Computed values

With AM05, we obtain for C incorporated on the As sublattice (CAs) (site 3 of 3) in Al5PAs3Sb in R3m (substituted fraction x = 1/12) a calculated maximum bandgap in the neighbourhood of the Fermi energy of 0.504 eV and a calculated highest occupied to lowest unoccupied eigenvalue gap of 0.000 eV.

With WC, we obtain for Cd3ZnS2Se2 in Pm a calculated maximum bandgap in the neighbourhood of the Fermi energy of 0.783 eV and a calculated highest occupied to lowest unoccupied eigenvalue gap of 0.783 eV.

With GGA-PBEsol, we obtain for a neutral S-site vacancy (VS) (next to 4 Mg and 2 Zn) in Mg3ZnS4 in Cmmm (32-atom simulation cell) a calculated maximum bandgap in the neighbourhood of the Fermi energy of 1.108 eV and a calculated highest occupied to lowest unoccupied eigenvalue gap of 1.108 eV.

With GGA-PBE, we obtain for a neutral S vacancy in CaSO4 in F-43m (24-atom cell) a calculated maximum bandgap in the neighbourhood of the Fermi energy of 2.252 eV and a calculated highest occupied to lowest unoccupied eigenvalue gap of 2.194 eV.

With vdW-DF-cx, we obtain for a neutral H interstitial defect (H_{i}) in α-titanium nitride bromide (24-atom simulation cell) a calculated maximum bandgap in the neighbourhood of the Fermi energy of 0.743 eV and a calculated highest occupied to lowest unoccupied eigenvalue gap of 0.000 eV.

With PBE+D3(BJ), we obtain for Si incorporated on the Ga sublattice (SiGa) (site 1 of 4) in Ga4TeSe2S in P3m1 (substituted fraction x = 1/16) a calculated maximum bandgap in the neighbourhood of the Fermi energy of 0.593 eV and a calculated highest occupied to lowest unoccupied eigenvalue gap of 0.000 eV.

With HSE, we obtain for a neutral Se-site vacancy (VSe) (site 2 of 3) in Mg4TeSe3 in R3m (biaxial ε∥ = -3%, (0001) plane in the ordered lattice's basis, cell size 32 atoms) a calculated maximum bandgap in the neighbourhood of the Fermi energy of 1.907 eV and a calculated highest occupied to lowest unoccupied eigenvalue gap of 1.907 eV.

With HSE06@PBE, we obtain for neutral antisite La on the Al sublattice (LaAl) (3-fold site) in La3Al3N2O6 in Cm (28-atom simulation cell) a calculated maximum bandgap in the neighbourhood of the Fermi energy of 3.822 eV and a calculated highest occupied to lowest unoccupied eigenvalue gap of 3.822 eV.